First-principles data

compound & method & remark & result \\
\hline
reaction Ru(CH3)Cp(CO)2* → Ru(cyclo[CCHCHCHCH])(CH3)(CO)2* + H* on Ru(0001) & harmonic transition-state theory on optB88-vdW//rev-vdW-DF2 & the same calculation in rev-vdW-DF2 missed its lab check on barriers; it probably has a faster way to split & log10(k$_{f}$/s⁻¹) at 200 °C 10.7; log10(k$_{f}$/s⁻¹) at 300 °C 11.0; log10(k$_{f}$/s⁻¹) at 400 °C 11.3; log10 of the reverse rate coefficient in s⁻¹ per surface site at 300 °C, for unit coverages of the reacting species -2.8; common logarithm of the reaction probability per molecule striking the surface from the gas at 300 °C 0.0 \\
BF$_{2}$* dissociation to BF* + F* at the (321) surface of molybdenum & harmonic transition-state theory on rev-vdW-DF2 & this method missed its lab check on barriers & log10(k$_{f}$/s⁻¹) at 200 °C 11.5; log10(k$_{f}$/s⁻¹) at 300 °C 11.7; log10(k$_{f}$/s⁻¹) at 400 °C 11.8; log10 of the reverse rate coefficient in s⁻¹ per surface site at 300 °C, for unit coverages of the reacting species 1.4 \\
reaction TiCpCl3* → TiCpCl2* + Cl* on Si-terminated C49-TiSi2(021) (axes a < c < b) & harmonic transition-state theory on r²SCAN+rVV10//rev-vdW-DF2 & the same calculation in rev-vdW-DF2 missed its lab check on barriers; DFT didn't follow the whole path & log10(k$_{f}$/s⁻¹) at 200 °C 10.2; log10(k$_{f}$/s⁻¹) at 300 °C 10.6; log10(k$_{f}$/s⁻¹) at 400 °C 10.8; common logarithm of the reaction probability per molecule striking the surface from the gas at 300 °C -0.7 \\
RhHF$_{5}$* + H* → RhF$_{5}$* + H$_{2}$* on Rh(111) & harmonic transition-state theory on RPBE//rev-vdW-DF2 & only an estimate, as no saddle converged & log10 k$_{fwd}$ (s⁻¹ per site, unit coverages) at 200 °C 7.0; log10 k$_{fwd}$ (s⁻¹ per site, unit coverages) at 300 °C 8.1; log10 k$_{fwd}$ (s⁻¹ per site, unit coverages) at 400 °C 8.9; log10 of the reverse rate coefficient in s⁻¹ per surface site at 300 °C, for unit coverages of the reacting species 3.9 \\